Simulation summary

The band of the Si-O stretch of OH bonded to Al and Si (one mode per cell) at the reacting site after the step O-SiMe3* + Al2Me6 → O-Al2Me5* + SiMe4 (earlier: SiMe3(NMe2) binds at O-H and loses NMe2 as HNMe2) on α-cristobalite SiO2(101) with 4.9 single silanols per nm² (1.6 nm² cell) was studied in r2SCAN+rVV10 (remark: not checked against measurements; the product may have lower forms), where its IR band intensity per simulation cell (electric field along the surface normal) equals 36 km/mol.